DFT results

1. BaPd2Ag4 (I4/mmm): SG4 density of states within about 0.2 eV of the Fermi energy 0.349 states/eV per atom
2. Ag2CdGeTe4 (I-4): DFT (PBEsol) heat of formation -0.11 eV per atom
3. NaInAs (P-1): DFT (r2SCAN) V/N 26.9 Å^3/atom
4. MgHOF (Pnma), nitrogen on the oxygen site, 1 in 8: LAK net spin magnetization integrated over the cell 1 μB, maximum site-projected spin moment 0.603 μB
5. Pd9AgZn2 (P4/mmm), neutral Pd vacancy (site 2 of 4), 48-atom cell: vdW-DF2 density of states within about 0.4 eV of the Fermi energy 0.838 states/eV per atom
6. Sc5SiS4 (I4/m), Al substituting for Si, 1 in 4: r2SCAN+rVV10 density of states within about 0.4 eV of the Fermi energy 0.397 states/eV per atom
7. Hf3Cu4Si2 (P-62m): r2SCAN-L heat of formation -0.47 eV per atom
8. Zr2TaGe2 (P4/mbm), (100) surface, 6.9 Å film: hybrid DFT (HSE06) (remark: doubtful: it includes the strain energy of another functional's geometry) surface energy γ 2.57 J m-2
9. SrPdF6 (R-3m): DFT (r2SCAN) (remark: doubtful) hole effective mass (harmonic mean over directions) 4.506 mₑ
10. Ag3BiTe4 (C2/m), phosphorus on the tellurium site (next to 4 Ag and 2 Bi), 1 in 12: DFT (PBEsol) density of states within about 0.4 eV of the Fermi energy 0.456 states/eV per atom
11. Pd2AsSe (P21/c): hybrid DFT (HSE06) computed bandgap 0.00 eV
12. Y2NO (R-3m), (10-10)-oriented surface, 9.8 Å film: DFT (r2SCAN) surface energy γ 1.86 J m-2
13. Zr2AuAg (P4mm), (1 1 0)-oriented surface, 7.4 Å film: DFT (r2SCAN) E_vac − EF 4.12 eV
14. FePtNi2 (I-4m2), (1 0 0)-oriented surface, 3.6 Å film: DFT (r2SCAN) computed bandgap 0.00 eV
15. U4Sb4BiAs3 (I-42m): DFT (PBEsol) computed bandgap 0.00 eV
16. AgGaS2 (Pna21), (010) surface, 4.0 Å film: HISS IP 7.23 eV
17. MgLaNi2Ga2 (P-3m1): DFT (r2SCAN) density of states within about 0.2 eV of the Fermi energy 0.569 states/eV per atom
18. Ta2Pd (P4/nmm): DFT (PBEsol) bulk modulus B 218 GPa
19. Sr2Ni3, (110)-oriented slab, about 9 Å thick: DFT (r2SCAN) E_vac − EF 2.76 eV
20. FeSN (Pmn21): MACE-MPA-0 (machine-learned potential) bulk modulus B 151 GPa
21. TaNi14Ga (P4/mmm): r2SCAN+rVV10 density of states within about 0.4 eV of the Fermi energy 0.957 states/eV per atom, degree of spin polarisation around EF -65.72 %, maximum site-projected spin moment 0.976 μB
22. ordered Si0.5Ge0.3Sn0.2 (Cm), neutral tin-site vacancy (next to 4 Ge), 30-atom cell: optB88-vdW computed energy of the lowest unoccupied state relative to the highest occupied state 0.000 eV
23. In2Ga3BAs6 (Pm): PBEsol0 computed bandgap 1.14 eV
24. Cs2NpBr6 (Fm-3m): hybrid DFT (HSE06) maximum site-projected spin moment 3.160 μB